Simulation summary

* potassium silver sulfide (K2Ag4S3) in C2/m, #12: hybrid DFT (HSE06) computed smallest direct band-gap energy Eg,dir 0.87 eV, computed band gap with SOC 0.86 eV
* lanthanum nickel chromium oxide (LaNi6Cr7O18) in R-3, #148, (02-21) face: DFT (r2SCAN) (remark: may be polar) E_surf 1.6 J/m^2